Calculated properties

Task: estimate the PET-OMat-S (machine-learned potential) result for Al7P3SbAs3 (P1).
Answer: volume 23.1 Å³ per atom

Task: estimate the LDA result for the neutral Ag vacancy in CuAgIn2S4 (P-4m2) (calculated in a cell of 32 atoms).
Answer: calculated widest gap near the Fermi level 0.274 eV and calculated gap between filled and empty levels 0.000 eV